{"formula": "a free-standing (011) film of 7 cation layers cut from non-polar orthorhombic (Pbcn) Hf0.5Zr0.5O2", "case": "indexed on a 4.9 × 5.7 × 5.2 Å cell, Hf and Zr in alternate planes, bare", "xc": "one-shot HSE06 on r2SCAN+rVV10 orbitals and geometries", "remark": "not checked against measurements; the k-mesh can miss a band edge", "electron affinity (from the bulk band edge, face with the higher vacuum level) [eV]": 2.28, "electron affinity (from the bulk band edge, face with the lower vacuum level) [eV]": 2.04}